Calculated properties

1. La2NiP2 (I4/mmm), biaxially strained by +3% in the (100) plane: DFT-LDA lowest optical phonon at the zone centre (negative if imaginary) 60.23 cm⁻¹